Computed values

r2SCAN-D4/SMD//B3LYP-D4 with 12 explicit outer waters run on the aqueous equilibrium [WO3(H3SiO4)]⁻ + H4SiO4 + H2O ⇌ [WO2(H3SiO4)2(OH)(H2O)]⁻, ligand, in any protonation state: silicate (remark: not checked against measurements, and ωB97M-V/SMD's mean absolute error on binding constants is 2.5 log units) finished: log10 equilibrium constant (25 °C) = -3.0